DFT results

K2Ba2O3 (C2/m); r²SCAN+rVV10; average Bader charge of K 0.77 e; average Bader charge of Ba 1.43 e; average Bader charge of O -1.47 e
ZrCoGa5 (P4/mmm); DFT-r2SCAN; atomic volume 15.8 A^3/atom
rhombohedral NiPdO₃ (#148); r²SCAN+U; B/G ratio 2.37; longitudinal wave speed cL 6.75 km s⁻¹; speed of sound (transverse waves) 3.51 km s⁻¹; average acoustic velocity 3.93 km s⁻¹; ΘD 537 K; minimum lattice contribution to the thermal conductivity 1.6 W/mK
orthorhombic Sr₃Ni₂In₃ (#63); DFT-r2SCAN; optical dielectric constant (real part, 633 nm) -4.9; ε″(633 nm) 14
orthorhombic Sc₅Rh₂In₄ (#55); DFT-r2SCAN; Sc 3d partial density of states at the Fermi level per eV per Sc atom 0.56; Rh 4d partial density of states at the Fermi level per eV per Rh atom 0.23; In 5s partial density of states at the Fermi level per eV per In atom 0.025; In 5p partial density of states at the Fermi level per eV per In atom 0.31
trigonal ordered PbI₀.₇₅Br₁.₂₅ (#156); r²SCAN shifted to the HSE06 gap with spin–orbit coupling; ordinary index no at 589 nm (E ⊥ c) 2.66; refractive index along the c axis at 589 nm 2.50
monoclinic CsCdVCl₆ (#5); r²SCAN+U+rVV10; atomic volume 31.5 A^3/atom
triclinic Li₇PaO₆ (#1); DFT-r2SCAN; splitting of the top two valence bands 0.25 eV
antiperovskite Mg₃BiN; DFT-r2SCAN; elastic shear modulus 61.8 GPa; elastic modulus (E) 148 GPa; lateral contraction ratio ν 0.20; density 5.79 g/cm^3; bulk modulus −V(∂P/∂V) 80.8 GPa; AU 0.24
tetragonal Cd(BH₄)₂ (#102); DFT-r2SCAN; pressure coefficient of the band gap dE_g/dP 122 meV/GPa; calculated slope of Eg versus the natural logarithm of volume -3.17 eV; calculated change in the smallest direct energy gap per unit volumetric strain -3.17 eV; bulk modulus −V(∂P/∂V) 25.9 GPa
TiV4Al5 (P4/mmm); DFT-r2SCAN; elastic constant C11 266 GPa; elastic constant C12 4.6 GPa; elastic constant C13 70.4 GPa; elastic constant C33 211 GPa; elastic constant C44 130 GPa; elastic constant C66 3.2 GPa
cubic Pd₃Ag (#221); DFT-r2SCAN; elastic constant C11 193 GPa; elastic constant C12 140 GPa; elastic constant C44 73.2 GPa